Simulation summary

| Crystal | Symmetry | System | Functional | Remark | Result |
|---|---|---|---|---|---|
| NH2/NH-terminated a-Si3N4 (4.3 and 4.3 groups/nm², respectively) following N–H* + MoOF4(g) → N–MoOF3* + HF(g) | - | H2 adsorbed, surface cell area 1.16 nm² | transition-state theory on optB88-vdW//r²SCAN+rVV10 | not checked against measurements; one patch of a glass that a learned potential made; the slab has a lower form | log10 of the rate constant of molecular desorption in s⁻¹ (150 °C) 12.8; log10 of the rate constant of molecular desorption in s⁻¹ (250 °C) 12.8; log10 of the rate constant of molecular desorption in s⁻¹ (350 °C) 12.9; log10 of the rate constant of molecular desorption in s⁻¹ (450 °C) 12.8 |
| amorphous InGaZnO4 | - | In atom (bonded to 5 O; 2.59 Å from the defect) at interstitial H (charge +1; as a hydroxyl; nearest metals Zn at 2.5 Å, Ga at 2.5 Å, In at 2.6 Å, In at 3.4 Å and In at 3.4 Å) | DFT-r2SCAN | not checked against measurements; a learned potential made the glass; without the cell's charged background, about 0.2 eV higher per unit of positive charge; with the core hole its sign may differ | initial-state In 1s binding-energy shift (relative to its element's mean in the defect-free film) 0.18 eV; initial-state In 1s binding-energy shift (relative to the same atom without the defect) 0.51 eV |
| surface dissociation step C2H2* + * → CHC* + H* on Co/Si-terminated CoSi(100) | - | - | rev-vdW-DF2 | not checked against measurements | reaction energy (each species adsorbed separately) 0.60 eV |
| Fe | Im-3m | N migration by the interstitial mechanism, ferromagnetic, at the highest saddle for diffusion in three dimensions, N next to 4 Fe | RPBE | rough, from a coarse k-mesh | relaxation volume 11.3 Å³ |
| Ne + Ta system (two neutral atoms in free space) | - | lowest unrestricted SCF solution located | scalar-relativistic r²SCAN | - | expectation value of S² (0.25 Å apart) 0.77; expectation value of S² (0.3 Å apart) 0.76; expectation value of S² (0.35 Å apart) 0.75; expectation value of S² (0.4 Å apart) 0.75; expectation value of S² (0.45 Å apart) 0.75; expectation value of S² (0.5 Å apart) 0.75 |
| elementary step CFO* + * → CO* + F* on Rh(111) | - | - | harmonic transition-state theory on rev-vdW-DF2 | this method missed its lab check on barriers; the saddle is mainly another motion than the bond's breaking | log10 of the forward rate constant in s⁻¹ (200 °C) 10.4; log10 of the forward rate constant in s⁻¹ (300 °C) 10.9; log10 of the forward rate constant in s⁻¹ (400 °C) 11.3; log10 of the backward rate constant in s⁻¹ (300 °C, per site at unit coverages) 3.0 |
| Mo(110), with half a layer of O in threefold hollows (2×1) | - | surface O atom (bonded to 3 Mo, and to Ru of the adsorbate; 0.1 Å above the adsorbate-free surface's top heavy atom; one of 2 alike) beside intact adsorbed (benzene)(1,3-cyclohexadiene)ruthenium, coverage 0.89 per nm² | PBEsol ΔSCF on r²SCAN+rVV10 geometries | its lab check passed, but had no case like this; partly dissociated, with a bond stretched by over 18%; at best metastable, as a reacted form is lower | core-level O 1s binding energy (from the Fermi level, calibrated to one measured line) 530.77 eV |
| [TiCl(H2O)5]²⁺ + Cl⁻ = [TiCl2(H2O)4]⁺ + H2O in aqueous solution | - | - | r²SCAN-D4/SMD//B3LYP-D4 with 12 explicit outer waters | the same calculation in ωB97M-V/SMD missed its lab check; the method's mean absolute error on like measurements is 1.9 log units | log10 of the binding constant at 25 °C -0.2 |
| GaAs | - | (V_Ga–As_Ga) defect complex, energetically preferred configuration in each charge state | DFT-HSE06 | - | change in formation energy at a hydrostatic volume change of -1.5% (charge -1, Fermi level at the valence band top) -110 meV; change in formation energy at a hydrostatic volume change of +1.5% (charge -1, Fermi level at the valence band top) 91 meV; change in formation energy at -2% biaxial strain in the (001) plane in the most favourable orientation (charge -1, Fermi level at the valence band top) -278 meV; change in formation energy at +2% biaxial strain in the (001) plane in the most favourable orientation (charge -1, Fermi level at the valence band top) -44 meV; change in formation energy at -1% strain under uniaxial stress along [110] in the most favourable orientation (charge -1, Fermi level at the valence band top) -109 meV; change in formation energy at +1% strain under uniaxial stress along [110] in the most favourable orientation (charge -1, Fermi level at the valence band top) -8 meV |
| Wulff-shaped particle of α-PbO2-type (Pbcn) TiO2 | - | bare, from bulk and surface energies alone | r²SCAN on r²SCAN+rVV10 geometries | the same calculation in r2SCAN+rVV10 missed its lab check; probably wrong, as the bulk phases come out in the wrong order | equivalent sphere diameter above which it is more stable than the rutile (P42/mnm) phase (at that phase's density) 32 nm |
| C on O's site in a stack of monoclinic HfO2(010) between W(110) electrodes | - | site coordinated to 1 Hf and 2 W, 1.4 Å from the electrode's surface plane at interface 1, 9.4×10¹³ cm⁻² | DFT-HSE06 | one site in one model; the defect moves or rebonds away from this site | number of Bader electrons that the electrode gains from the defect -0.50; Bader charge of the C atom -1.80 e |
| SnCl(OH)2⁺ + OH⁻ channel in the electron-impact ion-pair dissociation of gas-phase SnCl(OH)3 | - | - | CCSD(T)//ωB97X-D3(BJ) | not checked against measurements | thermochemical threshold energy at 0 K 10.29 eV |
| first intermediate in the cleavage of the Si–Ge bond of the SiGe cluster model Si(GeH3)(OH)2-GeH3 by H3PO4 in aqueous solution | - | 3 further explicit waters, etchant at 1 mol/L, associative path; at this point: adduct | ωB97M-V/SMD//B3LYP-D4 | - | Si-Ge Wiberg bond order (bond to the leaving group) 0.88; intrinsic atomic orbital charge on the central Si 1.24 e; intrinsic atomic orbital charge on the leaving Ge 0.14 e |
| the gas-phase dissociation PCl2(OEt)⁻ → PCl2⁻ + OEt | - | - | ωB97M-V//ωB97X-D3(BJ) | not checked against measurements; a structure keeps a stray imaginary mode | dissociation energy at 0 K 2.91 eV |
| pristine (0001) facet of Ru | - | ordered monolayer of the carboxylic acid C13H10O2 (R-COOH → RCOO* + ½ H2, R = biphenyl-4-yl), 2-molecule cell, 3.97 molecules/nm² | rev-vdW-DF2 | this kind of calculation missed its lab check | monolayer thickness (from the uncoated surface's top atom to the molecules', not counting H) 11.1 Å |
| H atom elimination from SiH3 upon gas-phase electron capture to leave the SiH2⁻ anion | - | - | ωB97M-V//ωB97X-D3(BJ) | not checked against measurements | thermochemical threshold energy at 0 K 1.84 eV |